{"compound": "rutile SnO2", "space_group": "P4_2/mnm", "system": "Ta at the Sn position complexed with Al at the Sn position, global-minimum configuration found for each charge state", "method": "DD-r2SCAN", "remark": "the supercell may bias an open shell's anisotropy; not checked against measurements", "lowest of the three principal elastic dipole components, charge +1, Fermi level pinned to the VBM (positive = lattice dilation) [eV]": -17.4, "intermediate principal double-force moment of the defect (elastic dipole, positive = expansive), charge +1, Fermi level at the top of the valence band [eV]": -16.7, "maximum eigenvalue of the elastic dipole tensor Pij for q = +1 and EF = E_VBM (positive = expansive) [eV]": -3.4}
{"compound": "monoclinic ZrO2", "space_group": "P2_1/c", "system": "Ag interstitial, ground-state configuration along the migration path", "method": "PBEsol", "remark": "a rival form or path lies close; the supercell may bias an open shell's anisotropy; not checked against measurements", "lowest of the three principal elastic dipole components, charge +2, Fermi level pinned to the VBM (positive = lattice dilation) [eV]": 4.8, "intermediate principal double-force moment of the defect (elastic dipole, positive = expansive), charge +2, Fermi level at the top of the valence band [eV]": 14.6, "maximum eigenvalue of the elastic dipole tensor Pij for q = +2 and EF = E_VBM (positive = expansive) [eV]": 17.3}